Calculated properties

| Crystal | Space group | Case | Functional | Remark | Equilibrium vacancy-mechanism diffusion activation energy Q, measured from its lowest-energy site [eV] |
|---|---|---|---|---|---|
| Ta | Im-3m | dissolved Y | DFT-r2SCAN | this method missed its lab check on differences between solutes; may not be converged with the cell's size; this route is in doubt | 3.08 |
| Zr | P6_3/mmc, #194 | solute Os atoms | optB86b-vdW on r²SCAN geometries | the same calculation in r2SCAN missed its lab check on differences between solutes | 2.94 |
| Al | Fm-3m | dissolved Li | PBEsol on r²SCAN geometries | the same calculation in r2SCAN missed its lab check on differences between solutes | 1.40 |
| Os | P63/mmc | dissolved Ca | PBEsol on r²SCAN geometries | the same calculation in r2SCAN missed its lab check on differences between solutes | 5.73 |